byströmite (magnesium antimonate), (1 0 0) surface plane, 7.0 Å thick by PBEsol => electron affinity 6.3 eV
orthorhombic ZrHfCo4Si2Ge2 in Amm2, #38 by PBE => volume 14 Å³/atom